ScInN2 (P3m1)
functional: GGA-PBEsol
G_H: 47.11 GPa
Young's modulus (Voigt–Reuss–Hill average): 127.0 GPa
elastic stiffness constant C11: 225.8 GPa
elastic stiffness constant C12: 125.1 GPa
elastic stiffness constant C13: 107.1 GPa

BaMg2Bi2 (P-3m1)
functional: AM05
G_H: 22.44 GPa
Young's modulus (Voigt–Reuss–Hill average): 55.62 GPa
elastic stiffness constant C11: 66.21 GPa
elastic stiffness constant C12: 20.86 GPa
elastic stiffness constant C13: 21.14 GPa